Calculated properties

* Zr2Cu2Si2AsP (space group P4mm), neutral P vacancy, 32-atom cell: HSE DOS within ~0.4 eV of E_F 0.182 states/eV per atom
* Ca2CoTeO6 (space group P21/c), neutral Ca-on-Co antisite, 40-atom cell: r2SCAN-L calculated largest E_g near the Fermi energy 1.217 eV, calculated HOMO-LUMO energy gap ΔE_HL 1.217 eV
* hexagonal ZrPtSi (space group P6̄2m), (101̄0) facet, 3.8 Å slab: r²SCAN surface energy per unit area 2.16 J m⁻²
* rhombohedral Mg₄NiAu₂ (space group R3̄m), (101̄0) facet, 3.9 Å slab: HSEsol work function 3.61 eV
* monoclinic Ba₂In₂Bi₂P (space group C2/m): r²SCAN DOS within ~0.4 eV of E_F 0.292 states/eV per atom
* cubic Cr₄SnS₈ (space group F4̄3m): HSEsol total magnetic moment per atom 0.92 μB/atom
* rhombohedral Ca₄AgAu₂Bi (space group R3̄m): vdW-DF-cx E_form -0.71 eV per atom
* rhombohedral Ca₃Au₄Sn (space group R3̄m): SCAN+rVV10 DOS within ~0.4 eV of E_F 0.372 states/eV per atom
* rhombohedral Sc₈C₃N (space group R3̄m), Hᵢ⁰, 48-atom supercell, referenced to the pure elements: WC (remark: doubtful: it includes the strain energy of another functional's geometry) formation energy -1.27 eV
* CdZn3S3Te (space group Cm), P substituting for S (site 3 of 3), 1 in 12: r2SCAN+D3(BJ) (remark: doubtful) total magnetization of the cell 0.333 Bohr magnetons, largest on-site spin moment 0.069 Bohr magnetons
* trigonal MgZn₂N₂ (space group P3̄m1), (112̄0) facet, 6.6 Å slab: LDA CBM depth below vacuum 4.03 eV
* tetragonal BaRh₂GaAs (space group I4mm), Bi_As, on 1 of 5 sublattice sites: r²SCAN substitution energy 1.46 eV